Compound; Space group; Functional; Result
Sr2Cu2ZrS5; C2/m; r2SCAN; "rms displacement along one axis at 0 K (Sr) 0.047 Å; rms displacement along one axis at 0 K (Cu) 0.051 Å; rms displacement along one axis at 0 K (Zr) 0.041 Å; rms displacement along one axis at 0 K (S) 0.051 Å"
Ba2Ca(BO3)2; C2/m; r2SCAN; "rms displacement along one axis at 0 K (Ba) 0.038 Å; rms displacement along one axis at 0 K (Ca) 0.045 Å; rms displacement along one axis at 0 K (B) 0.053 Å; rms displacement along one axis at 0 K (O) 0.062 Å"
Mg6ZnMnO8; P4/mmm; r2SCAN+U; "rms displacement along one axis at 0 K (Mg) 0.048 Å; rms displacement along one axis at 0 K (Zn) 0.039 Å; rms displacement along one axis at 0 K (Mn) 0.039 Å; rms displacement along one axis at 0 K (O) 0.052 Å"
yttrium scandium gallium garnet (Y3Sc2Ga3O12); -; r2SCAN; "rms displacement along one axis at 0 K (Y) 0.036 Å; rms displacement along one axis at 0 K (Sc) 0.039 Å; rms displacement along one axis at 0 K (Ga) 0.036 Å; rms displacement along one axis at 0 K (O) 0.054 Å"
FeCo4Al5; P4/mmm; r2SCAN; "rms displacement along one axis at 0 K (Fe) 0.040 Å; rms displacement along one axis at 0 K (Co) 0.037 Å; rms displacement along one axis at 0 K (Al) 0.045 Å"
BaMo2O5(SeO3)2; Cmc2_1; r2SCAN; "rms displacement along one axis at 0 K (Ba) 0.041 Å; rms displacement along one axis at 0 K (Mo) 0.037 Å; rms displacement along one axis at 0 K (Se) 0.040 Å; rms displacement along one axis at 0 K (O) 0.066 Å"
Fe(C4H4N8)(SCN)2·2H2O; P-1; r2SCAN+rVV10; "rms displacement along one axis at 0 K (Fe) 0.042 Å; rms displacement along one axis at 0 K (C) 0.065 Å; rms displacement along one axis at 0 K (O) 0.069 Å; rms displacement along one axis at 0 K (N) 0.062 Å; rms displacement along one axis at 0 K (H) 0.137 Å; rms displacement along one axis at 0 K (S) 0.066 Å"
denningite-type CuMnTe4O10; -; r2SCAN+U; "rms displacement along one axis at 0 K (Cu) 0.045 Å; rms displacement along one axis at 0 K (Mn) 0.046 Å; rms displacement along one axis at 0 K (Te) 0.035 Å; rms displacement along one axis at 0 K (O) 0.061 Å"
Mg3NiO4; Pm-3m; r2SCAN+U; "rms displacement along one axis at 0 K (Mg) 0.047 Å; rms displacement along one axis at 0 K (Ni) 0.037 Å; rms displacement along one axis at 0 K (O) 0.051 Å"
La2MgS4; Pnma; r2SCAN+rVV10; "rms displacement along one axis at 0 K (La) 0.040 Å; rms displacement along one axis at 0 K (Mg) 0.061 Å; rms displacement along one axis at 0 K (S) 0.056 Å"
Cu2Te2O5Br2; P-4; r2SCAN; "rms displacement along one axis at 0 K (Cu) 0.045 Å; rms displacement along one axis at 0 K (Te) 0.037 Å; rms displacement along one axis at 0 K (Br) 0.055 Å; rms displacement along one axis at 0 K (O) 0.062 Å"
Li2MnF5; C2/c; r2SCAN+U; "rms displacement along one axis at 0 K (Li) 0.093 Å; rms displacement along one axis at 0 K (Mn) 0.042 Å; rms displacement along one axis at 0 K (F) 0.065 Å"
NaLiS; P4/nmm; r2SCAN; "rms displacement along one axis at 0 K (Na) 0.073 Å; rms displacement along one axis at 0 K (Li) 0.085 Å; rms displacement along one axis at 0 K (S) 0.055 Å"
double perovskite Sr2CaIrO6; -; r2SCAN; "rms displacement along one axis at 0 K (Sr) 0.042 Å; rms displacement along one axis at 0 K (Ca) 0.043 Å; rms displacement along one axis at 0 K (Ir) 0.026 Å; rms displacement along one axis at 0 K (O) 0.059 Å"
Mg2RuH4; Cmcm; r2SCAN; "rms displacement along one axis at 0 K (Mg) 0.057 Å; rms displacement along one axis at 0 K (Ru) 0.034 Å; rms displacement along one axis at 0 K (H) 0.146 Å"
BaSrLaWO6; P-1; r2SCAN+U; "rms displacement along one axis at 0 K (Ba) 0.038 Å; rms displacement along one axis at 0 K (Sr) 0.047 Å; rms displacement along one axis at 0 K (La) 0.033 Å; rms displacement along one axis at 0 K (W) 0.027 Å; rms displacement along one axis at 0 K (O) 0.064 Å"
cubic perovskite RbNiF3; -; r2SCAN+U; "rms displacement along one axis at 0 K (Rb) 0.044 Å; rms displacement along one axis at 0 K (Ni) 0.039 Å; rms displacement along one axis at 0 K (F) 0.062 Å"
SrAl2O4; P21; r2SCAN; "rms displacement along one axis at 0 K (Sr) 0.042 Å; rms displacement along one axis at 0 K (Al) 0.044 Å; rms displacement along one axis at 0 K (O) 0.059 Å"
CaCu2Sn2; C2/m; r2SCAN; "rms displacement along one axis at 0 K (Ca) 0.058 Å; rms displacement along one axis at 0 K (Cu) 0.046 Å; rms displacement along one axis at 0 K (Sn) 0.039 Å"
Li5CrCl8; Cmmm; r2SCAN+U; "rms displacement along one axis at 0 K (Li) 0.105 Å; rms displacement along one axis at 0 K (Cr) 0.045 Å; rms displacement along one axis at 0 K (Cl) 0.059 Å"
Ba4Ir3O10; Cmce; r2SCAN; "rms displacement along one axis at 0 K (Ba) 0.037 Å; rms displacement along one axis at 0 K (Ir) 0.026 Å; rms displacement along one axis at 0 K (O) 0.061 Å"
ThTc2; P63/mmc; r2SCAN; "rms displacement along one axis at 0 K (Th) 0.032 Å; rms displacement along one axis at 0 K (Tc) 0.038 Å"
ordered Ga0.875Al0.125As; F-43m; r2SCAN; "rms displacement along one axis at 0 K (Ga) 0.043 Å; rms displacement along one axis at 0 K (Al) 0.051 Å; rms displacement along one axis at 0 K (As) 0.040 Å"
Sr6CaSn(BO3)6; R-3; r2SCAN; "rms displacement along one axis at 0 K (Sr) 0.041 Å; rms displacement along one axis at 0 K (Ca) 0.047 Å; rms displacement along one axis at 0 K (Sn) 0.031 Å; rms displacement along one axis at 0 K (B) 0.053 Å; rms displacement along one axis at 0 K (O) 0.060 Å"
Ba3Ga2Al3; P63/mmc; r2SCAN; "rms displacement along one axis at 0 K (Ba) 0.047 Å; rms displacement along one axis at 0 K (Ga) 0.049 Å; rms displacement along one axis at 0 K (Al) 0.059 Å"
HoMn6Sn6; P6/mmm; r2SCAN; "rms displacement along one axis at 0 K (Ho) 0.037 Å; rms displacement along one axis at 0 K (Mn) 0.045 Å; rms displacement along one axis at 0 K (Sn) 0.038 Å"
OsSbSe; P2_1/c; r2SCAN; "rms displacement along one axis at 0 K (Os) 0.025 Å; rms displacement along one axis at 0 K (Sb) 0.031 Å; rms displacement along one axis at 0 K (Se) 0.034 Å"
Mg2Si5N8; Cc; r2SCAN; "rms displacement along one axis at 0 K (Mg) 0.056 Å; rms displacement along one axis at 0 K (Si) 0.039 Å; rms displacement along one axis at 0 K (N) 0.051 Å"
ScZr3F15; R-3c; r2SCAN; "rms displacement along one axis at 0 K (Sc) 0.040 Å; rms displacement along one axis at 0 K (Zr) 0.032 Å; rms displacement along one axis at 0 K (F) 0.062 Å"
PbZrO3; R-3; r2SCAN+rVV10; "rms displacement along one axis at 0 K (Pb) 0.034 Å; rms displacement along one axis at 0 K (Zr) 0.037 Å; rms displacement along one axis at 0 K (O) 0.061 Å"
Sr5CaTe6; C2/m; r2SCAN+rVV10; "rms displacement along one axis at 0 K (Sr) 0.045 Å; rms displacement along one axis at 0 K (Ca) 0.057 Å; rms displacement along one axis at 0 K (Te) 0.041 Å"
brownmillerite Ca2MnGaO5; Pnma; r2SCAN+U; "rms displacement along one axis at 0 K (Ca) 0.048 Å; rms displacement along one axis at 0 K (Mn) 0.038 Å; rms displacement along one axis at 0 K (Ga) 0.037 Å; rms displacement along one axis at 0 K (O) 0.059 Å"